WC predicts that W substituting for Sc in 2H-ScCuO2 in P63/mmc (1 in 8) (remark: doubtful: it includes the strain energy of another functional's geometry) has an energy of substitution of 6.9 eV.
DFT-HSE06 gives In substituting for Sn (next to 2 Ge and 2 Si) in Sn2GeSi9 in P1 (1/4 substitution) (remark: doubtful) an energy of substitution of 0.5 eV.
MACE-MPA-0 (machine-learned potential) predicts that Ti substituting for Sc (site 1 of 3) in Sc3MnS6 in R3 (1/9 substitution) has an energy of substitution of 1.1 eV.
MS-PBEl predicts that P substituting for N (site 1 of 4) in ScAlN2 in C2/m (1 in 16) has an energy of substitution of 3.7 eV.